First-principles data

According to r2SCAN+rVV10 + harmonic transition-state theory on rescaled r2SCAN geometries and vibrations, fluorine interstitial migration in Nb4N3 (I4/mmm) (F replacing N at rest, the N atom expelled, slowest diffusion direction, almost isotropic) (remark: not checked against measurements; the lowest interstitial has a host atom off its site, which may take a high barrier to reach; most of the impurity would be trapped at vacancies, so a measured diffusivity would be lower) has a log10 of the diffusion coefficient in m²/s at 100 °C of -50.0, a log10 of the diffusion coefficient in m²/s at 400 °C of -30.6, a log10 of the diffusion coefficient in m²/s at 800 °C of -21.6, an activation energy for diffusion from the Arrhenius slope at 400 °C of 3.22 eV and a log₁₀[D₀/(m² s⁻¹)] at 400 °C of -6.5. At the r2SCAN + harmonic transition-state theory level, an additional Ar atom in a-Ti35Al15N50 (averaged over the simulated samples, no tunneling contribution) (remark: not checked against measurements; a site's energy may be too low, if the glass itself settled; a cell of the glass isn't fully settled; the settled glass's own saddles weren't calculated, which makes the barrier unsure; a most stable site has a host atom moved to another place, and a lower one may have been missed; an unconverged hop may be higher; the glass itself settled at a site, which makes this unsure; mostly host atoms move at a saddle, so the prefactor is poor; for H in metallic glasses such barriers are mostly above the measured ones; a learned potential made the glass; may be off by several orders of magnitude) shows a log₁₀ D (D in m²/s) at 25 °C of -90.4, a log₁₀ D (D in m²/s) at 100 °C of -73.6 and a log₁₀ D (D in m²/s) at 400 °C of -44.0. At the PBEsol + harmonic transition-state theory on rescaled r2SCAN geometries and vibrations level, boron interstitial migration in WN (Pm-3m) (remark: not checked against measurements; a lower path may have been missed) shows a log10 of the diffusion coefficient in m²/s at 100 °C of -76.9, a log10 of the diffusion coefficient in m²/s at 400 °C of -44.8, a log10 of the diffusion coefficient in m²/s at 800 °C of -29.8, an activation energy for diffusion from the Arrhenius slope at 400 °C of 5.34 eV and a log₁₀[D₀/(m² s⁻¹)] at 400 °C of -4.8. At the PBEsol + harmonic transition-state theory on rescaled r2SCAN geometries and vibrations level, nitrogen interstitial migration in MoP (P-6m2) ([001] direction, where diffusivity is lowest) (remark: not checked against measurements; most of the impurity would be trapped at vacancies, so a measured diffusivity would be lower) shows a log10 of the diffusion coefficient in m²/s at 100 °C of -36.5, a log10 of the diffusion coefficient in m²/s at 400 °C of -22.8, a log10 of the diffusion coefficient in m²/s at 800 °C of -16.4, an activation energy for diffusion from the Arrhenius slope at 400 °C of 2.28 eV and a log₁₀[D₀/(m² s⁻¹)] at 400 °C of -5.7. According to r2SCAN + harmonic transition-state theory, an additional S atom in a-TaN (averaged over the simulated samples, no tunneling contribution) (remark: not checked against measurements; the glass itself settled at a site, which makes this unsure; the glass itself settled at a saddle, which makes this unsure; a most stable site has a host atom moved to another place, and a lower one may have been missed; one hop may have a higher saddle; leaves out a cell with no converged saddle; for H in metallic glasses such barriers are mostly above the measured ones; a learned potential made the glass; may be off by several orders of magnitude) has a log₁₀ D (D in m²/s) at 25 °C of -92.5, a log₁₀ D (D in m²/s) at 100 °C of -75.3 and a log₁₀ D (D in m²/s) at 400 °C of -44.8. At the r2SCAN + harmonic transition-state theory level, carbon interstitial migration in Au (Fm-3m) (remark: this method missed its lab check on diffusivities) shows a log10 of the diffusion coefficient in m²/s at 100 °C of -13.8, a log10 of the diffusion coefficient in m²/s at 400 °C of -10.4, a log10 of the diffusion coefficient in m²/s at 800 °C of -8.8, an activation energy for diffusion from the Arrhenius slope at 400 °C of 0.56 eV and a log₁₀[D₀/(m² s⁻¹)] at 400 °C of -6.2. At the r2SCAN+rVV10 + harmonic transition-state theory on rescaled r2SCAN geometries and vibrations level, sulfur interstitial migration in Al3Ru2 (I4/mmm) ([001] direction, where diffusivity is lowest) (remark: not checked against measurements; most of the impurity would be trapped at vacancies, so a measured diffusivity would be lower) shows a log10 of the diffusion coefficient in m²/s at 100 °C of -47.5, a log10 of the diffusion coefficient in m²/s at 400 °C of -28.7, a log10 of the diffusion coefficient in m²/s at 800 °C of -20.1, an activation energy for diffusion from the Arrhenius slope at 400 °C of 3.11 eV and a log₁₀[D₀/(m² s⁻¹)] at 400 °C of -5.5. According to r2SCAN + harmonic transition-state theory, an extra B atom in amorphous Ti60Ni40 (mean over cells, no tunneling) (remark: not checked against measurements; a site's energy may be too low, if the glass itself settled; a most stable site has a host atom moved to another place, and a lower one may have been missed; the chain of hops may not join up in DFT; a learned potential made the glass; may be off by several orders of magnitude) has a log₁₀ D (D in m²/s) at 25 °C of -35.9, a log₁₀ D (D in m²/s) at 100 °C of -30.0 and a log₁₀ D (D in m²/s) at 400 °C of -19.5. According to RPBE + harmonic transition-state theory on rescaled r2SCAN geometries and vibrations, carbon interstitial migration in HfN (Fm-3m) (in its equilibrium configuration C kicks out a host N atom and occupies its site) (remark: not checked against measurements; most of the impurity would be trapped at vacancies, so a measured diffusivity would be lower; reaching this path from the most stable site may cost more) has a log10 of the diffusion coefficient in m²/s at 100 °C of -37.7, a log10 of the diffusion coefficient in m²/s at 400 °C of -24.0, a log10 of the diffusion coefficient in m²/s at 800 °C of -17.7, an activation energy for diffusion from the Arrhenius slope at 400 °C of 2.26 eV and a log₁₀[D₀/(m² s⁻¹)] at 400 °C of -7.1. According to r2SCAN + harmonic transition-state theory, carbon interstitial migration in NbSi2 (P6222) ([001] direction, where diffusivity is lowest) (remark: not checked against measurements) has a log10 of the diffusion coefficient in m²/s at 100 °C of -22.5, a log10 of the diffusion coefficient in m²/s at 400 °C of -15.4, a log10 of the diffusion coefficient in m²/s at 800 °C of -12.0, an activation energy for diffusion from the Arrhenius slope at 400 °C of 1.19 eV and a log₁₀[D₀/(m² s⁻¹)] at 400 °C of -6.5. According to r2SCAN + harmonic transition-state theory, bromine interstitial migration in AlIr (Pm-3m) (remark: not checked against measurements; the real crystal is probably full of vacancies, unlike this ideal one; the small cell strains the interstitial, raising its energy; the small cell strains the saddle, raising its energy; the path seems to pass a lower site, so the real barrier is higher; most of the impurity would be trapped at vacancies, so a measured diffusivity would be lower) has a log10 of the diffusion coefficient in m²/s at 100 °C of -21.6, a log10 of the diffusion coefficient in m²/s at 400 °C of -15.3, a log10 of the diffusion coefficient in m²/s at 800 °C of -12.4, an activation energy for diffusion from the Arrhenius slope at 400 °C of 1.05 eV and a log₁₀[D₀/(m² s⁻¹)] at 400 °C of -7.5. According to r2SCAN + harmonic transition-state theory, helium interstitial migration in IrO2 (P42/mnm) (direction of minimum diffusivity, lying in the (001) plane) (remark: not checked against measurements; rough, as the barrier is comparable to kT) has a log10 of the diffusion coefficient in m²/s at 100 °C of -28.7, a log10 of the diffusion coefficient in m²/s at 400 °C of -18.9, a log10 of the diffusion coefficient in m²/s at 800 °C of -14.3, an activation energy for diffusion from the Arrhenius slope at 400 °C of 1.62 eV and a log₁₀[D₀/(m² s⁻¹)] at 400 °C of -6.7. According to RPBE + harmonic transition-state theory on rescaled r2SCAN geometries and vibrations, sulfur interstitial migration in IrSi (Pnma) (sulfur substitutes for and ejects a lattice silicon atom during migration, along [001], where diffusion is fastest) (remark: not checked against measurements; one saddle of the network is mostly a move of host atoms, with an assumed prefactor; most of the impurity would be trapped at vacancies, so a measured diffusivity would be lower) has a log10 of the diffusion coefficient in m²/s at 100 °C of -27.7, a log10 of the diffusion coefficient in m²/s at 400 °C of -17.9, a log10 of the diffusion coefficient in m²/s at 800 °C of -13.5, an activation energy for diffusion from the Arrhenius slope at 400 °C of 1.61 eV and a log₁₀[D₀/(m² s⁻¹)] at 400 °C of -5.9. At the r2SCAN+rVV10 + harmonic transition-state theory on rescaled r2SCAN geometries and vibrations level, iodine interstitial migration in NiSi (Pnma) (in its stable configuration I displaces Si and occupies its site, along [010], where diffusion is fastest) (remark: not checked against measurements; the lowest interstitial has a host atom off its site, which may take a high barrier to reach; the small cell strains the interstitial, raising its energy; the small cell strains the saddle, raising its energy; one saddle of the network is mostly a move of host atoms, with an assumed prefactor; most of the impurity would be trapped at vacancies, so a measured diffusivity would be lower) shows a log10 of the diffusion coefficient in m²/s at 100 °C of -37.0, a log10 of the diffusion coefficient in m²/s at 400 °C of -23.5, a log10 of the diffusion coefficient in m²/s at 800 °C of -17.3, an activation energy for diffusion from the Arrhenius slope at 400 °C of 2.23 eV and a log₁₀[D₀/(m² s⁻¹)] at 400 °C of -6.9. According to r2SCAN + harmonic transition-state theory, an extra Ar atom in amorphous TiN (mean over cells, no tunneling) (remark: not checked against measurements; the glass itself settled at a site, which makes this unsure; a most stable site has a host atom moved to another place, and a lower one may have been missed; mostly host atoms move at a saddle, so the prefactor is poor; leaves out a cell with no converged saddle; for H in metallic glasses such barriers are mostly above the measured ones; a learned potential made the glass; may be off by several orders of magnitude) has a log₁₀ D (D in m²/s) at 25 °C of -97.4, a log₁₀ D (D in m²/s) at 100 °C of -79.3 and a log₁₀ D (D in m²/s) at 400 °C of -47.2. At the r2SCAN + harmonic transition-state theory level, an additional B atom in a-TiSi (averaged over the simulated samples, no tunneling contribution) (remark: not checked against measurements; the chain of hops may not join up in DFT; for H in metallic glasses such barriers are mostly above the measured ones; a learned potential made the glass; may be off by several orders of magnitude) shows a log₁₀ D (D in m²/s) at 25 °C of -42.8, a log₁₀ D (D in m²/s) at 100 °C of -35.5 and a log₁₀ D (D in m²/s) at 400 °C of -22.6.